Calculations on the reaction O-ZrI3* + H2O → O-ZrI2(OH)* + HI (co-reactant's ligand exchange; following O-H* + ZrI4 → O-ZrI3* + HI; the grafted Zr is bonded to one O and one OH of the surface) on α-cristobalite SiO2(101) with 4.9 single silanols per nm² (1.63 nm² cell) with transition-state theory on r2SCAN+rVV10 (remark: this method missed its lab check on barriers) yield a log10 of the barrier-crossing rate in s⁻¹ per vacant site from the gas phase at 300 °C and 1 Torr of 2.9, a log10 of the barrier-crossing rate in s⁻¹ per vacant site from the gas phase at 400 °C and 1 Torr of 2.7, a log10 of the rate constant (s⁻¹) for reaction from the adsorbed state at 100 °C of 0.5, a log10 of the rate constant (s⁻¹) for reaction from the adsorbed state at 200 °C of 3.0, a log10 of the rate constant (s⁻¹) for reaction from the adsorbed state at 300 °C of 4.7 and a log10 of the rate constant (s⁻¹) for reaction from the adsorbed state at 400 °C of 5.8.